When NaNiMn3O8 (Cm) is calculated with DFT-r2SCAN, the net moment is 0.77 μB per atom.
When InScAl2O6 (Cm) is calculated with DFT-r2SCAN, the energy of formation is -2.96 eV per atom.
We ran PET-OMAD-S (machine-learned potential) on InLu3N4 (I4/mmm) (remark: without LO-TO splitting) and found that its top optical phonon is 493 cm⁻¹.
When ordered Si1.5Ge0.5C (I-4m2) is calculated with SCAN, the density of states within about 0.2 eV of the Fermi level is 0.192 states/eV per atom.
We ran DFT-PBEsol on GaSbP2 (P3m1) and found that its density of states within about 0.2 eV of the Fermi level is 0.362 states/eV per atom.
When As2CaMn2O10 (Fddd) is calculated with DFT-r2SCAN, the largest spin moment on one atom is 3.210 μB.
We ran DFT-PBEsol on AgHg2InY4 (R-3m) and found that its density of states within about 0.2 eV of the Fermi level is 1.042 states/eV per atom.
We ran PET-MAD-S 1.6+D3(BJ) (machine-learned potential) on Al3N8V3 (R-3m) and found that its shear modulus (Hill average) is 129.6 GPa, its Young's modulus (Hill average) is 326.5 GPa, its elastic constant C11 is 401.4 GPa, its elastic constant C12 is 125.1 GPa, its elastic constant C13 is 143.0 GPa and its elastic constant C33 is 415.4 GPa.